Simulation summary

At the rev-vdW-DF2 level, the reaction Al(dmap)(CH3)2* → Al(CH3)2* + dmap* on Al/Cu-terminated η2-CuAl(001) (axes b < c < a) (dmap: 1-dimethylamino-2-propoxide) (remark: the barrier may be too low, as DFT didn't follow the whole path) shows an Al-O bond length in the transition state (breaking bond) of 2.98 angstrom, an absolute value of the transition-state imaginary frequency, frozen slab of 44 cm^-1, a Bader charge on the adsorbate in the transition state (net) of -0.70 e and a zero-point energy correction to the forward activation energy of -0.04 eV.